PBEsol run on ordered Cd0.2Zn0.8S0.4Se0.6 (Imm2) finished: hole mass (harmonic mean over directions) = 0.274 m_e, shear modulus (Hill average) = 26.85 GPa, Young's modulus (Hill average) = 71.03 GPa, Poisson's ratio (Hill average) = 0.323, longitudinal speed of sound in a polycrystal = 4.499 km/s
r²SCAN run on ordered CaGe2Se1.5S1.5 (P2/m) finished: hole mass (harmonic mean over directions) = 0.202 m_e
r²SCAN+rVV10 run on bismuth aluminum oxide (BiAlO3) (R3c), in the BiFeO3 lattice finished: hole mass (harmonic mean over directions) = 1.485 m_e
rev-vdW-DF2 run on AlPSe (P21/m) finished: hole mass (harmonic mean over directions) = 0.759 m_e, shear modulus (Hill average) = 11.33 GPa, Young's modulus (Hill average) = 29.03 GPa, Poisson's ratio (Hill average) = 0.281
PBEsol run on B6As (R-3m), +2.25% shear strain between [0001] and [11-20] (remark: doubtful: the result may have an error that comes from the set-up or the analysis) finished: hole mass (harmonic mean over directions) = 0.697 m_e
revTPSS run on NbScCaBaO6 (R3) finished: hole mass (harmonic mean over directions) = 3.212 m_e
vdW-DF-cx run on PtSnS3Se (Pm) finished: hole mass (harmonic mean over directions) = 0.576 m_e
PBEsol run on yttrium scandium indium nitride (YSc2InN4) (Cm) finished: hole mass (harmonic mean over directions) = 0.616 m_e, shear modulus (Hill average) = 117.0 GPa, Young's modulus (Hill average) = 290.5 GPa, Poisson's ratio (Hill average) = 0.241, longitudinal speed of sound in a polycrystal = 7.638 km/s